Mg$_{4}$PdAl, (100) thin film, thickness ~10 Å, Ag replacing the outermost Mg atoms | MS-B86bl | electron work function 4.22 eV
MnNiSn (P6$_{3}$/mmc), (11$\bar{2}$0) face, 8.6 Å thin film | r²SCAN | electron work function 4.60 eV
PbSe (P63/mmc), (11-20) surface, 6.3 Å film | r²SCAN | electron work function 4.48 eV
Ti5ZnGa2 (I4/mmm), (100) surface, 7.9 Å film | LDA | electron work function 3.68 eV
Hf$_{2}$ZrVN$_{4}$ (R3m), (11$\bar{2}$0) face, 7.9 Å thin film | r²SCAN | electron work function 3.43 eV
Co$_{6}$Pd (I4/mmm), (100) face, 3.8 Å thin film | r²SCAN | electron work function 4.26 eV
YPdAs, (100) thin film, ca. 14 Å thick, in the ordered crystal's own setting, outermost Y sites occupied by Sc | GGA-PBEsol | electron work function 2.70 eV
LaYBi (P4/nmm), (100) face, 11.5 Å thin film | GGA-PBEsol | electron work function 3.20 eV